Calculated properties

We ran DFT (r2SCAN) on Cr₃Co₂SiC (110) in Fd3̄m and found that its γ_surf is 2.67 J/m2.
When MgB₆H₅ (013) in Imma is calculated with DFT (r2SCAN), the γ_surf is 0.28 J/m2.
We ran DFT (r2SCAN) on Ti₄As₃ (310) in I4̄3d and found that its γ_surf is 1.32 J/m2.
We ran DFT (r2SCAN) on YCo (303̄1) in P6₃/mmc and found that its γ_surf is 1.42 J/m2.
When the (01-1) surface of Rb2W2O3(O2)4·3H2O in P-1 is calculated with DFT (r2SCAN), the γ_surf is 0.14 J/m2.
When the (011) surface plane of sodium beryllate (Na₂BeO₂) in P2₁/c is calculated with DFT (r2SCAN), the γ_surf is 0.67 J/m2.
When RuSb (001) in Pnma is calculated with DFT (r2SCAN), the γ_surf is 1.48 J/m2.
We ran DFT (r2SCAN) on gamma-triphosphorus pentanitride (101) (remark: may be polar) and found that its γ_surf is 1.72 J/m2.